DFT (LDA) predicts that Y3Mn2Se2 in R-3m has a crystallographic density D_x of 6.35 g/cm^3 and a DOS at E_F of 0.48 per eV per atom. DFT-PBE gives Ca4Be5B2N8 in Cmm2 a crystallographic density D_x of 2.71 g/cm^3, a signed distance to the hull of all other phases (positive above) of 57 meV atom⁻¹ and a cohesive energy of 5.33 eV per atom. DFT-r2SCAN predicts that TaSiB in Cmcm has a crystallographic density D_x of 10.50 g/cm^3, a signed distance to the hull of all other phases (positive above) of 54 meV atom⁻¹, a cohesive energy of 6.82 eV per atom and a DOS at E_F of 0.10 per eV per atom. DFT-r2SCAN predicts that HfFe3Ir8 in P-62m has a crystallographic density D_x of 18.26 g/cm^3, a signed distance to the hull of all other phases (positive above) of 172 meV atom⁻¹, a cohesive energy of 6.66 eV per atom and a DOS at E_F of 0.94 per eV per atom.